Relaxed structures from a DFT study of the aqueous equilibrium [In(C6H5N3)(H2O)5]³⁺ + C6H5N3 ⇌ [In(C6H5N3)2(H2O)4]³⁺ + H2O; ligand, in any protonation state: benzotriazole

They can include metastable forms and fragments. Learned potentials proposed many of the starting structures.

A dissolved species (12 C, 18 H, 1 In, 6 N and 4 O atoms, charge +3, singlet), relaxed in B3LYP-D4 in a continuum of water:
41
pbc="F F F"
In -1.862 -1.022 0.678
C 2.234 -1.878 -0.683
C 3.618 -1.638 -0.678
C 4.067 -0.731 0.269
C 3.184 -0.089 1.18
C 1.82 -0.331 1.176
C 1.352 -1.246 0.216
N 0.093 -1.707 -0.097
N 0.153 -2.55 -1.092
N 1.415 -2.663 -1.446
H 4.288 -2.135 -1.38
H 5.134 -0.5 0.321
H 3.599 0.615 1.904
H 1.144 0.159 1.877
C -0.181 2.985 -0.078
C 0.575 3.895 -0.834
C 1.03 3.429 -2.057
C 0.744 2.115 -2.519
C -0.006 1.22 -1.773
C -0.469 1.68 -0.526
N -1.206 1.086 0.474
N -1.38 1.92 1.463
N -0.781 3.048 1.149
H 0.788 4.901 -0.472
H 1.627 4.09 -2.69
H 1.128 1.806 -3.493
H -0.224 0.216 -2.135
O -3.845 -0.466 1.522
O -2.914 -0.949 -1.282
O -1.138 -1.259 2.768
O -2.617 -3.094 0.917
H 1.666 -3.288 -2.215
H -0.811 3.832 1.804
H -3.839 -0.27 2.475
H -4.272 0.297 1.094
H -3.342 -1.785 -1.539
H -2.365 -0.685 -2.042
H -1.794 -1.617 3.393
H -0.77 -0.461 3.188
H -3.586 -3.18 0.871
H -2.257 -3.749 0.293

A dissolved species (12 C, 20 H, 1 In, 6 N and 5 O atoms, charge +3, singlet), relaxed in B3LYP-D4 in a continuum of water:
44
pbc="F F F"
In 0.478 1.664 -1.267
C -1.433 -2.424 -1.063
C -1.449 -3.769 -0.659
C -0.279 -4.238 -0.084
C 0.866 -3.411 0.079
C 0.882 -2.087 -0.325
C -0.304 -1.594 -0.904
N -0.66 -0.355 -1.387
N -1.89 -0.389 -1.815
N -2.364 -1.604 -1.633
H -2.331 -4.396 -0.791
H -0.23 -5.276 0.254
H 1.761 -3.839 0.536
H 1.765 -1.462 -0.21
C 0.633 0.034 2.843
C 0.046 -0.583 3.959
C -1.332 -0.725 3.912
C -2.103 -0.264 2.809
C -1.523 0.349 1.711
C -0.123 0.486 1.742
N 0.78 1.006 0.845
N 1.991 0.91 1.319
N 1.921 0.339 2.502
H 0.643 -0.928 4.803
H -1.847 -1.201 4.75
H -3.187 -0.397 2.835
H -2.114 0.714 0.872
O -1.722 2.27 -1.355
O 0.473 2.608 -3.27
O 0.276 3.813 -0.45
O 1.882 0.22 -2.399
O 2.613 2.52 -0.945
H -0.389 3.927 0.25
H 2.617 0.627 -2.887
H 0.174 3.535 -3.279
H 3.096 2.028 -0.255
H -1.899 3.064 -1.885
H -3.323 -1.819 -1.914
H 2.779 0.177 3.034
H 3.203 2.566 -1.715
H 1.448 -0.377 -3.032
H 1.332 2.595 -3.727
H -2.271 1.551 -1.729
H 1.116 4.129 -0.077

A dissolved species (12 C, 20 H, 1 In, 6 N and 5 O atoms, charge +3, singlet), relaxed in B3LYP-D4 in a continuum of water:
44
pbc="F F F"
In 1.369 0.365 1.636
C -1.907 2.049 -0.92
C -2.443 2.381 -2.175
C -1.59 2.219 -3.256
C -0.254 1.752 -3.105
C 0.274 1.428 -1.866
C -0.586 1.581 -0.763
N -0.413 1.345 0.578
N -1.506 1.635 1.224
N -2.403 2.054 0.353
H -3.466 2.742 -2.285
H -1.95 2.46 -4.258
H 0.37 1.652 -3.995
H 1.299 1.079 -1.744
C -0.139 -2.57 -1.413
C -1.155 -3.286 -2.066
C -2.422 -3.17 -1.516
C -2.674 -2.385 -0.357
C -1.669 -1.683 0.289
C -0.38 -1.781 -0.269
N 0.826 -1.223 0.08
N 1.751 -1.62 -0.747
N 1.2 -2.419 -1.638
H -0.952 -3.892 -2.95
H -3.255 -3.702 -1.981
H -3.692 -2.341 0.036
H -1.861 -1.097 1.186
O 2.449 1.119 3.467
O -0.299 0 3.115
O 2.059 -1.533 2.78
O 3.399 0.025 0.716
O 2.01 2.553 1.212
H -3.332 2.328 0.678
H 3.31 -0.607 -0.028
H 1.778 -2.83 -2.373
H 2.091 1.936 3.855
H 2.463 0.463 4.186
H -1.072 0.572 2.935
H -0.046 0.159 4.04
H 1.361 -2.202 2.889
H 2.803 -1.999 2.363
H 3.819 0.821 0.346
H 2.929 2.768 1.449
H 1.905 2.853 0.293

A dissolved species (12 C, 18 H, 1 In, 6 N and 4 O atoms, charge +3, singlet), relaxed in B3LYP-D4 in a continuum of water:
41
pbc="F F F"
In -1.863 -1.026 0.682
C 2.232 -1.894 -0.68
C 3.615 -1.654 -0.686
C 4.069 -0.732 0.244
C 3.19 -0.075 1.149
C 1.826 -0.317 1.156
C 1.353 -1.248 0.213
N 0.093 -1.715 -0.087
N 0.149 -2.572 -1.07
N 1.409 -2.691 -1.428
H 4.281 -2.162 -1.383
H 5.136 -0.5 0.287
H 3.608 0.641 1.859
H 1.156 0.188 1.85
C -0.186 2.984 -0.074
C 0.571 3.895 -0.826
C 1.035 3.43 -2.046
C 0.755 2.114 -2.508
C 0.004 1.218 -1.766
C -0.468 1.678 -0.522
N -1.209 1.083 0.475
N -1.39 1.916 1.463
N -0.793 3.046 1.15
H 0.779 4.903 -0.464
H 1.633 4.091 -2.677
H 1.146 1.805 -3.48
H -0.209 0.212 -2.128
O -3.848 -0.464 1.518
O -2.909 -0.954 -1.281
O -1.159 -1.262 2.78
O -2.637 -3.091 0.924
H 1.657 -3.327 -2.188
H -0.829 3.83 1.805
H -3.849 -0.279 2.474
H -4.266 0.307 1.096
H -3.323 -1.795 -1.546
H -2.366 -0.671 -2.037
H -1.856 -1.471 3.427
H -0.67 -0.505 3.149
H -3.604 -3.173 0.85
H -2.263 -3.762 0.325

A dissolved species (12 C, 18 H, 1 In, 6 N and 4 O atoms, charge +3, singlet), relaxed in B3LYP-D4 in a continuum of water:
41
pbc="F F F"
In -1.854 -1.017 0.68
C 2.238 -1.874 -0.689
C 3.621 -1.635 -0.684
C 4.073 -0.736 0.269
C 3.191 -0.1 1.186
C 1.827 -0.34 1.183
C 1.358 -1.248 0.216
N 0.097 -1.706 -0.099
N 0.156 -2.541 -1.1
N 1.417 -2.653 -1.457
H 4.29 -2.128 -1.39
H 5.14 -0.506 0.322
H 3.608 0.598 1.915
H 1.152 0.144 1.888
C -0.186 2.995 -0.08
C 0.567 3.906 -0.838
C 1.027 3.44 -2.059
C 0.748 2.122 -2.517
C 0.002 1.226 -1.77
C -0.466 1.687 -0.525
N -1.202 1.092 0.476
N -1.383 1.929 1.462
N -0.788 3.058 1.145
H 0.774 4.915 -0.479
H 1.621 4.101 -2.693
H 1.135 1.812 -3.49
H -0.211 0.219 -2.129
O -3.837 -0.461 1.524
O -2.905 -0.947 -1.28
O -1.133 -1.253 2.771
O -2.607 -3.091 0.924
H 1.666 -3.272 -2.231
H -0.824 3.844 1.798
H -3.823 -0.22 2.467
H -4.286 0.272 1.066
H -3.325 -1.785 -1.544
H -2.358 -0.67 -2.037
H -1.696 -1.818 3.33
H -0.984 -0.434 3.276
H -3.577 -3.174 0.897
H -2.262 -3.749 0.295

A dissolved species with 12 outer waters (12 C, 42 H, 1 In, 6 N and 16 O atoms, charge +3, singlet), relaxed in B3LYP-D4 in a continuum of water:
77
pbc="F F F"
In -1.127 -0.232 -0.143
C 2.97 -1.392 -1.418
C 4.364 -1.211 -1.409
C 4.855 -0.338 -0.453
C 3.999 0.326 0.471
C 2.628 0.141 0.468
C 2.115 -0.736 -0.507
N 0.835 -1.116 -0.837
N 0.878 -1.938 -1.852
N 2.13 -2.119 -2.21
H 5.012 -1.725 -2.12
H 5.93 -0.152 -0.4
H 4.444 1.001 1.204
H 1.977 0.644 1.181
C 1.388 3.33 -0.798
C 2.442 4.02 -1.419
C 2.869 3.506 -2.634
C 2.271 2.357 -3.222
C 1.227 1.681 -2.613
C 0.794 2.187 -1.375
N -0.161 1.758 -0.484
N -0.182 2.547 0.554
N 0.722 3.486 0.386
H 2.896 4.901 -0.965
H 3.69 3.997 -3.161
H 2.65 2.004 -4.184
H 0.763 0.803 -3.064
O -2.908 0.875 0.53
O -2.191 -0.19 -2.102
O -0.356 -0.217 1.906
O -1.883 -2.269 0.02
H 2.337 -2.734 -3.048
H 0.848 4.14 1.181
H -3.058 0.983 1.51
H -3.734 0.534 0.109
H -1.938 -0.953 -2.69
H -3.157 -0.298 -1.921
H -0.656 -0.972 2.502
H -0.402 0.61 2.45
H -2.82 -2.365 0.353
H -1.311 -2.904 0.526
O -4.392 -2.377 0.882
H -4.823 -3.243 0.935
H -4.296 -2.053 1.816
O -4.705 -0.421 -0.998
H -5.603 -0.18 -1.271
H -4.785 -1.197 -0.394
O -1.129 -2.195 3.446
H -0.933 -2.951 2.855
H -2.107 -2.083 3.443
O -0.567 1.903 3.609
H -0.23 1.698 4.494
H -0.197 2.792 3.38
O -3.17 1.215 3.158
H -2.272 1.541 3.417
H -3.801 1.894 3.442
O 2.97 4.499 4.242
H 3.323 5.394 4.369
H 2.955 4.115 5.134
O -3.799 -1.448 3.357
H -3.631 -0.474 3.369
H -4.376 -1.63 4.113
O -1.327 -2.309 -3.531
H -0.558 -2.378 -2.916
H -1.885 -3.079 -3.336
O 2.495 -3.586 -4.447
H 1.686 -3.368 -4.98
H 2.464 -4.546 -4.311
O 0.55 4.379 2.98
H 0.008 5.138 3.247
H 1.405 4.476 3.471
O 0.261 -2.775 -5.783
H -0.157 -3.419 -6.374
H -0.393 -2.624 -5.061
O -0.305 -3.948 1.408
H 0.638 -3.826 1.211
H -0.467 -4.9 1.307

A dissolved species with 12 outer waters (12 C, 44 H, 1 In, 6 N and 17 O atoms, charge +3, singlet), relaxed in B3LYP-D4 in a continuum of water:
80
pbc="F F F"
In 0.249 0.693 -0.647
C -2.26 -3.131 -0.444
C -2.473 -4.445 0.008
C -1.402 -5.045 0.65
C -0.16 -4.374 0.829
C 0.051 -3.083 0.378
C -1.034 -2.454 -0.265
N -1.195 -1.2 -0.802
N -2.402 -1.096 -1.285
N -3.052 -2.227 -1.087
H -3.426 -4.952 -0.139
H -1.508 -6.065 1.027
H 0.651 -4.901 1.336
H 1.009 -2.584 0.505
C -0.121 -0.966 3.454
C -0.874 -1.451 4.536
C -2.247 -1.305 4.43
C -2.855 -0.695 3.298
C -2.112 -0.212 2.234
C -0.715 -0.362 2.326
N 0.315 -0.037 1.474
N 1.451 -0.393 2.008
N 1.216 -0.942 3.181
H -0.398 -1.915 5.401
H -2.887 -1.666 5.239
H -3.943 -0.603 3.273
H -2.575 0.264 1.373
O -1.877 1.501 -0.585
O 0.188 1.658 -2.634
O 0.329 2.816 0.321
O 1.37 -0.962 -1.75
O 2.447 1.144 -0.391
H -0.44 3.122 0.874
H 2.266 -0.691 -2.056
H 0.206 2.651 -2.567
H 2.729 1.956 0.098
H -2.096 2.425 -0.877
H -4.043 -2.324 -1.419
H 2.038 -1.286 3.736
H 3.028 1.017 -1.176
H 0.894 -1.245 -2.573
H 0.866 1.382 -3.31
H -2.518 0.902 -1.006
H 1.156 3.035 0.812
O 0.167 -1.439 -4.131
H -0.693 -0.947 -4.134
H 0.004 -2.296 -4.552
O 0.121 4.248 -2.007
H 0.354 3.945 -1.098
H 0.772 4.921 -2.256
O 3.626 -1.64 4.3
H 4.097 -1.306 3.504
H 3.82 -2.59 4.335
O 3.67 0.297 -2.637
H 4.534 -0.084 -2.851
H 3.213 0.496 -3.488
O 1.817 0.707 -4.559
H 1.309 -0.134 -4.646
H 1.802 1.132 -5.43
O -2.47 4.065 -1.14
H -1.663 4.367 -1.612
H -3.225 4.295 -1.702
O -1.956 0.272 -3.893
H -2.419 -0.116 -3.128
H -1.332 0.906 -3.482
O 2.841 3.271 1.208
H 3.365 2.935 1.986
H 3.266 4.093 0.921
O -1.807 3.847 1.589
H -2.247 4.044 0.735
H -2.365 3.173 2.008
O 4.327 -0.313 1.967
H 3.412 -0.305 1.616
H 4.909 -0.48 1.211
O 4.313 2.172 3.169
H 3.866 2.053 4.02
H 4.39 1.264 2.788
O -5.643 -2.52 -1.951
H -5.755 -2.39 -2.906
H -6.268 -1.899 -1.544
